First-principles data

## pristine β-Ga2O3(010), surface Ga atom (bonded to 3 O, and to S of the adsorbate; level with the adsorbate-free surface's top heavy atom; one of 2 alike) beside reacted EtSH (split into C2H5S (on Ga) and H (on O)), surface concentration Γ = 0.73 nm⁻²
r²SCAN+rVV10 results
remark: the surface is metastable, as it has a lower form; other products may be lower
d_min(Ga–O): 1.77 Å
longest Ga–O bond: 1.89 Å
surface–adsorbate Ga–S bond length: 2.38 Å

## amorphous InGaZnO4 bearing 6.9 OH groups per square nanometer, surface Ga atom (bonded to 3 O, and to C of the adsorbate; 2.2 Å below the adsorbate-free surface's top heavy atom) beside intact adsorbed CO, surface concentration Γ = 0.86 nm⁻²
r²SCAN+rVV10 results
remark: one small patch, and a learned potential made the glass; the surface is metastable, as it has a lower form; at best metastable, as a reacted form is lower; a bond of the surface opens
d_min(Ga–O): 1.82 Å
longest Ga–O bond: 1.91 Å
surface–adsorbate Ga–C bond length: 2.00 Å